Simulation summary

At the PBEsol level, Co4NiAg3 (Cmmm) shows a total magnetic moment per atom of 0.90 Bohr magnetons per atom.
According to LDA, a sheet of Ga3TeSeS (Cm) (1 layer) has a hole effective mass (harmonic mean over directions) of 0.203 m₀.
At the SevenNet-l3i5 (machine-learned potential) level, Ta3Nb4 (I4/mmm) (remark: without LO-TO splitting) shows an ω_max(Γ) of 182 cm⁻¹.
At the LDA level, a 2D form of hafnium diselenide shows an ionization potential (IP) of 5.83 eV.